formula & symmetry & system & functional & paramagnet's gap by DMFT [eV] & mass enhancement by DMFT & electronic heat capacity coefficient γ by DMFT, per formula unit [mJ/(mol K²)] & paramagnet's largest lasting local moment along one axis by DMFT [μB] & largest instantaneous local moment along one axis by DMFT [μB] \\
\hline
Ti4MnInGaAl & Pmmm & j: 0.57, double counting: fixed, bands: pbesol, kelvin: 600 & PBEsol+DMFT at 600 K with J = 0.57 eV and a fixed double counting, paramagnetic & 0.0 & 1.59 & 53.1 & 1.18 & 2.21 \\